Formula, Symmetry, Functional, Result
WFeP2, "P6_3/mmc, hexagonal", r2SCAN, modulus of elasticity in tension 333 GPa; Poisson ratio (ν) 0.21; density 9.32 g cm⁻³; bulk modulus (K) 193 GPa; universal anisotropy 0.26; bulk modulus divided by modulus of rigidity 1.42
Cr2SnV3(PO4)6, "P1, triclinic", r²SCAN+U, average QTAIM charge of Cr 1.78 e; average QTAIM charge of Sn 2.75 e; average QTAIM charge of V 2.08 e; average QTAIM charge of P 3.90 e; average QTAIM charge of O -1.50 e